formula & case & method & harmonic wavenumber of the highest-frequency mode [1/cm] \\
\hline
[VOF$_2$(H$_2$O)$_3$] dissolved in water & distorted octahedral geometry, doublet spin state & B3LYP-D4/C-PCM with no outer waters & 3846 \\
[B(C$_2$O$_4$)(OH)(H$_2$O)] dissolved in water & tetrahedral, singlet, ligand bound by 2 carboxyl O; ligand, in any protonation state: oxalate & B3LYP-D4/C-PCM with no outer waters & 3811 \\
PdCl(H$_2$O)$_3$⁺ (aq) & square-planar geometry, singlet state & B3LYP-D4/C-PCM with no outer waters & 3780 \\
MoF$_4$(H$_2$O)$_2$⁻ (aq) & octahedrally coordinated, quartet spin state & B3LYP-D4/C-PCM with no outer waters & 3810 \\
[Cu(C$_3$H$_3$O$_4$)(H$_2$O)$_2$] dissolved in water & distorted T-shaped, singlet, ligand bound by 1 carboxyl O, protonated at carboxyl O; ligand, in any protonation state: malonate & B3LYP-D4/C-PCM with no outer waters & 3817 \\
[Zn(C$_4$H$_5$NO$_4$)(H$_2$O)$_3$] dissolved in water & octahedral, singlet, ligand bound by 1 amine N and 2 carboxyl O; ligand, in any protonation state: L-aspartate & B3LYP-D4/C-PCM with no outer waters & 3830 \\
Ru(H$_2$P$_2$O$_7$)(H$_2$O)$_5$⁺ (aq) & octahedral, doublet, ligand bound by 1 phosphoryl O, protonated at phosphoryl O ×2; ligand, in any protonation state: pyrophosphate & B3LYP-D4/C-PCM with no outer waters & 3782 \\
[VF$_7$]2- in aqueous media & singlet complex with a pentagonal-bipyramidal structure & B3LYP-D4/C-PCM with no outer waters & 591 \\
HNCS molecule in water & singlet, protonated at N; ligand, in any protonation state: thiocyanate & B3LYP-D4/C-PCM with no outer waters & 3623 \\
[Ga(C$_6$H$_4$O$_2$)(OH)(H$_2$O)$_3$] dissolved in water & octahedral, singlet, ligand bound by 2 phenolic O; ligand, in any protonation state: catecholate & B3LYP-D4/C-PCM with no outer waters & 3824 \\
aqueous [Zn(NH3)4]²⁺ & tetrahedral, singlet & B3LYP-D4/C-PCM with no outer waters & 3558 \\
[Cu(H$_2$O)$_6$]³⁺ in aqueous solution & octahedral structure, 2S + 1 = 3 & B3LYP-D4/C-PCM with no outer waters & 3742 \\